[rev-vdW-DF2] elementary step SiHCl3* → SiCl3* + H* on the Si-terminated (10-12) surface of NbSi2 at a preadsorbed Si coverage of 13.7 nm⁻², 1.53 nm² cell (remark: this method missed its lab check on clean surfaces' barriers; the layer has a lower arrangement that the search missed; the surface itself rearranges): barrier height from the adsorbed reactant to the transition state = 0.61 eV, apparent activation energy relative to the gas-phase reactant = 0.12 eV